| Compound | Case | Theory | Remark | Core-level O 1s binding energy (from the vacuum level of the adsorbate-free surface, calibrated to one measured line) [eV] | Core-level O 1s binding-energy shift (relative to the substrate's own line) [eV] |
|---|---|---|---|---|---|
| fluorinated monoclinic HfO2(001), with 7.6 bridging F per nm² | surface O atom (bonded to 2 Hf, and to Hf of the adsorbate; 0.1 Å below the adsorbate-free surface's top heavy atom) beside intact adsorbed HfCp(NMe2)3, coverage 0.95 per nm² | PBEsol ΔSCF on r2SCAN+rVV10 geometries | its lab check passed, but had no case like this; one of several forms of this termination; the surface is metastable, as it has a lower form | 536.13 | -0.38 |
| bare alpha-quartz SiO$_{2}$ (0001) with a siloxane (Si–O–Si) bridged termination | surface O atom (bonded to 2 Si, and to Al of the adsorbate; 0.2 Å above the adsorbate-free surface's top heavy atom) beside intact adsorbed AlCl3, surface coverage 0.70 nm⁻² | HSE06 ΔSCF on r2SCAN+rVV10 geometries | its lab check passed, but had no case like this | 539.55 | 1.25 |